Computed values

intermetallic CrNi2Ga2 (space group No. 129); DFT (r2SCAN); theoretical VBM–CBM gap 0.00 eV
Ba1 F4 H1 La1 Mn1 Si1 Sr1 (space group No. 160); hybrid DFT (HSE06); theoretical VBM–CBM gap 1.19 eV
nickel cobalt oxide Ni3CoO4 (space group No. 139); hybrid DFT (HSE06); theoretical VBM–CBM gap 3.96 eV
copper mercury beryllium oxide Cu2HgBeO5 (space group No. 3); r2SCAN+rVV10; theoretical VBM–CBM gap 0.00 eV
ruthenium oxide Ru3O4 (space group No. 2); DFT (r2SCAN); theoretical VBM–CBM gap 0.00 eV
In1 Sb1 Se3 (space group No. 11); r2SCAN+rVV10; theoretical VBM–CBM gap 0.20 eV; vs observed: In1 Sb1 Se3 (α, orthorhombic): band gap 1.1 eV
B1 O6 P1 Si1 (space group No. 43); r2SCAN0; theoretical VBM–CBM gap 9.45 eV
intermetallic Ba3ScRhBi4 (space group No. 115); DFT (r2SCAN); theoretical VBM–CBM gap 0.00 eV